{"formula": "In5Ti2", "sg": "P4/mbm, no. 127", "case": "Nb_In (site 2 of 2), x_Nb = 5%", "xc": "r²SCAN", "density of states within about 0.4 eV of the Fermi energy [states/eV per atom]": 0.666}
{"formula": "C2N2NbZr3", "sg": "P-6m2, no. 187", "xc": "HSE06", "density of states within about 0.4 eV of the Fermi energy [states/eV per atom]": 0.265}
{"formula": "AlMg3Y3Zn2", "sg": "P31m, no. 157", "xc": "PBEsol", "density of states within about 0.4 eV of the Fermi energy [states/eV per atom]": 0.671}
{"formula": "BaCoLaMg2", "sg": "P4/mmm, no. 123", "case": "neutral V_La, 30-atom host supercell", "xc": "OFR2", "density of states within about 0.4 eV of the Fermi energy [states/eV per atom]": 0.810}